{"formula": "NSr (0 0 1) surface", "sg": "C2/m", "case": "film thickness 6.6 Å", "xc": "optB88-vdW", "density of states within about 0.2 eV of the Fermi level [states/eV per atom]": 0.748}
{"formula": "AgKMgSe2", "sg": "Cmme", "case": "neutral antisite Ag on the Mg sublattice, 30-atom supercell, elemental reference states", "xc": "DFT (PBEsol)", "formation energy [eV]": 2.76}
{"formula": "AlInSe2 (0 1 0) surface", "sg": "P-1", "case": "film thickness 10.1 Å", "xc": "DFT (PBEsol)", "surface energy [J/m2]": 0.17}
{"formula": "V5B2P", "sg": "I4/mcm", "case": "neutral H interstitial, 32-atom cell, from the pure elements", "xc": "DFT (PBEsol)", "formation energy [eV]": -0.57}
{"formula": "HfN5VZr3", "sg": "I4mm", "xc": "MACE-MPA-0 (machine-learned potential)", "remark": "not the ground state", "formation energy [eV/atom]": -1.58}
{"formula": "CoTa8 (1 1 0) surface", "sg": "I4/mmm", "case": "film thickness 13.5 Å", "xc": "r2SCAN+rVV10", "remark": "doubtful: it includes the strain energy of another functional's geometry", "surface energy [J/m2]": 2.99}
{"formula": "Bi5Se8 (0 0 1) surface", "sg": "F-43m", "case": "film thickness 11.9 Å", "xc": "HSE06 hybrid DFT", "calculated band gap [eV]": 0.00}
{"formula": "Cd3S2Te", "sg": "Imm2", "case": "(010) surface, 12.8 Å film", "xc": "r2SCAN+D3(BJ)-ATM+SOC", "electron affinity [eV]": 4.14}
{"formula": "AgPt2 (10-10) surface", "sg": "P-3m1", "case": "film thickness 11.9 Å", "xc": "HISS", "remark": "doubtful: it includes the strain energy of another functional's geometry", "surface energy [J/m2]": 1.64}
{"formula": "Y8CP3S4", "sg": "R-3m", "case": "La substituting for Y (next to 1 C, 2 P and 3 S), 1 in 16", "xc": "HSE06 hybrid DFT", "density of states within about 0.4 eV of the Fermi level [states/eV per atom]": 0.237}
{"formula": "CuScSrTe3 (1 1 0) surface", "sg": "Cmcm", "case": "film thickness 8.0 Å", "xc": "GAM", "calculated band gap [eV]": 1.06}
{"formula": "C2MgO4", "sg": "P21/c", "case": "neutral O vacancy (3-fold site), 28-atom supercell", "xc": "TASK", "calculated widest gap near the Fermi level [eV]": 2.619, "calculated gap between filled and empty levels [eV]": 2.311}
{"formula": "Ba3CaO9Ta2", "sg": "P-3m1", "case": "W-for-Ta substitution, 1 out of 6", "xc": "B1WC", "calculated widest gap near the Fermi level [eV]": 3.092, "calculated gap between filled and empty levels [eV]": 1.233, "net spin moment of the cell [μB]": 1, "largest spin moment on one atom [μB]": 0.646}
{"formula": "HfZr2", "sg": "P6/mmm", "case": "(11-20) surface, 9.9 Å film", "xc": "LDA (VWN)", "remark": "doubtful: it includes the strain energy of another functional's geometry", "surface energy [J/m2]": 1.96}
{"formula": "Mo3S2Se8W2", "sg": "Cm", "case": "two-dimensional crystal, 1L", "xc": "PET-MAD-S 1.6+D3(BJ) (machine-learned potential)", "formation energy [eV/atom]": -0.68}
{"formula": "Au5In", "sg": "P4/mmm", "case": "Zn substituting for Au (next to 9 Au and 1 In), 1 in 20", "xc": "DFT (PBEsol)", "density of states within about 0.4 eV of the Fermi level [states/eV per atom]": 0.332}
{"formula": "Hf2NbSe2Te4", "sg": "P3m1", "case": "neutral Te vacancy (site 4 of 4), 36-atom supercell", "xc": "rVV10", "density of states within about 0.4 eV of the Fermi level [states/eV per atom]": 0.481}
{"formula": "PPdRu", "sg": "F-43m", "case": "Co-for-Pd substitution, 1 out of 8", "xc": "PET-OMat-S (machine-learned potential)", "substitution energy [eV]": 0.10}
{"formula": "AuRbS2Se (1 0 0) surface", "sg": "C2/c", "case": "film thickness 12.1 Å", "xc": "MS0", "calculated smallest direct gap [eV]": 2.005}
{"formula": "Ag3BiSe4", "sg": "I-42m", "case": "Mg-for-Ag substitution (site 1 of 2), 1 out of 12", "xc": "optPBE-vdW", "density of states within about 0.4 eV of the Fermi level [states/eV per atom]": 0.567}
{"formula": "CaPPd2Si", "sg": "I4mm", "xc": "r2SCAN meta-GGA", "density of states within about 0.2 eV of the Fermi level [states/eV per atom]": 0.411, "shear modulus (Hill average) [GPa]": 47.14, "Young's modulus (Hill average) [GPa]": 125.1, "elastic constant C11 [GPa]": 188.4, "elastic constant C12 [GPa]": 60.43, "elastic constant C13 [GPa]": 99.99}
{"formula": "RbMgIrCl6", "sg": "P312", "case": "(11-20) surface, 6.3 Å film", "xc": "DFT-LDA", "calculated smallest direct gap [eV]": 0.673}
{"formula": "GeP6Si2Zn3", "sg": "C2", "xc": "DFT (PBEsol)", "longitudinal speed of sound in a polycrystal [km/s]": 6.558, "transverse speed of sound in a polycrystal [km/s]": 3.759, "elastic Debye temperature [K]": 466.0}
{"formula": "Rb2KOCl", "sg": "Cmcm", "case": "(110) surface, 11.8 Å film", "xc": "DFT (PBEsol)", "surface energy [J/m2]": 0.25}